Calculated properties

Task: estimate the HISS result for an As dangling bond (backed by one Al, one Ga and one In) with Se in place of the As near the interface of Al2O3 on As-terminated In0.5Ga0.5As(001) (0.8 Å into the In0.5Ga0.5As from interface 2, the lower As-terminated (001) face of In0.5Ga0.5As against Al2O3) (remark: one site in one model; the defect moves or rebonds away from this site; not checked against measurements).
Answer: passivation reaction energy (negative if exothermic) exchanging atoms with trigonal Se and grey As (Fermi level at mid-gap of In0.5Ga0.5As) -1.04 eV